AlGe2O5(OH) (Pnma) was studied in G0W0@r²SCAN, before the exciton, where its calculated G0W0 band gap without excitonic effects equals 5.42 eV. Within PBE, tetragonal ThGeTe (I4/mmm, No. 139) is found to have a formation energy of -1.00 eV atom⁻¹.